Calculated properties

CoRu (Pm-3m) by PBE → DOS near E_F (about ±0.2 eV) 1.745 states/eV per atom, avg. Fermi velocity v_F 3.168 10⁵ m/s, spin polarization around the Fermi energy -43.93 %, maximum atom-resolved spin moment 1.421 Bohr magnetons
Be3Cd3S4Se2 (P3m1) by PBE → hole effective mass (harmonic mean over directions) 0.533 m₀